Calculated properties

At the ωB97M-V//ωB97X-D3(BJ) level, gaseous TaHF (name: fluorohydridotantalum) (remark: a ground state's spin is unsure) shows a Ta 5d share of the orbital emptied by vertical ionization of 84 %, a Ta 6s share of the orbital emptied by vertical ionization of 7 %, a share of the orbital emptied by vertical ionization that lies outside the free atoms' occupied shells of 6 % and a root-mean-square radius of the orbital emptied by vertical ionization of 1.4 Å.
At the TASK on r2SCAN geometries level, the inversion boundary (IDB* model) with (11-20) boundary plane in InN (space group P6_3mc, #186) (image separation of 30 Å) (remark: not checked against measurements; a shift away from the gap comes only from the repetition) shows a theoretical band gap narrowing of -0.013 eV, a valence band edge relative to the perfect crystal's of 0.009 eV and a conduction band edge relative to the perfect crystal's of 0.022 eV.
According to ωB97M-V/SMD//B3LYP-D4 with no outer waters, [Sr(OH)2(H2O)6] in water (distorted square antiprismatic, singlet) has a HOMO energy of -9.721 eV, a LUMO energy (may be a diffuse state) of 0.394 eV, a continuum solvation energy of -262.0 kJ/mol and a dipole moment of 18.44 D.
According to HSE, a vacancy of Ti in tetragonal SrTiO3 (space group I4/mcm) (charge -1, spin 1/2, about C1 symmetry, nucleus: O with 2 Ti at 1.86 to 2.06 Å and 3 Sr at 2.70 to 2.84 Å, 2.9 Å from the atom with the most spin) (remark: this charge is never the stable one; the state is in doubt; some of the distortion may be the host's own) has a principal ¹⁷O hyperfine value (smallest in size) of -1.78 MHz, a principal ¹⁷O hyperfine value (middle in size) of -1.85 MHz, a principal ¹⁷O hyperfine value (largest in size) of -10.7 MHz and a core-polarization part of the isotropic ¹⁷O hyperfine coupling of 2.35 MHz.
According to optB86b-vdW, a 6-layer stack of BN in Ab Bc Ab Bc Ab Bc stacking (stacking listed bottom to top, anions in uppercase) (remark: not checked against measurements) has a theoretical band gap of 4.30 eV.
At the GGA-PBEsol level, the band of the Si-H stretch of SiH bonded to three C (4 modes per cell) at the reacting site after the step Si-H* + MoO2Cl2 → Si-MoO2Cl* + HCl on 4H-SiC(0001) with 1 ML of H atop the surface Si atoms (1.0 nm² per periodic cell) (remark: the product may have lower forms) shows a mean length of the stretching bonds of 1.500 Å.
At the r2SCAN + SOC + Boltzmann transport with a constant mean free path level, Zr9Ni11 (space group I4/m) (r2SCAN structure) (remark: not checked against measurements) shows a transverse orbital magnetoresistance Δρ/ρ (averaged over three axes, with field times mean free path at 100 T nm) of 4.5 %, a transverse orbital magnetoresistance Δρ/ρ (averaged over three axes, with field times mean free path at 1000 T nm) of 120 %, a longitudinal orbital magnetoresistance Δρ/ρ (averaged over three axes, with field times mean free path at 100 T nm) of 2.2 % and a longitudinal orbital magnetoresistance Δρ/ρ (averaged over three axes, with field times mean free path at 1000 T nm) of 33 %.
According to r²SCAN, an O atom (bonded to 3 In and 1 Ga; 3.63 Å from the defect) at interstitial H (charge -1; as a hydroxyl; nearest metals Ga at 2.4 Å, In at 2.5 Å, Zn at 2.6 Å, In at 2.6 Å and Ga at 3.5 Å) in amorphous InGaZnO4 quenched at 3 K/ps (remark: not checked against measurements; a learned potential made the glass; metals trap two of the electrons, and in HSE06 such forms are almost never as stable as charge +1; includes a lasting rearrangement of the glass; without the cell's charged background, about 0.2 eV higher per unit of positive charge; with the core hole its sign may differ) has an initial-state O 1s binding-energy shift (relative to its element's mean in the defect-free film) of 0.17 eV and an initial-state O 1s binding-energy shift (relative to the same atom without the defect) of -0.12 eV.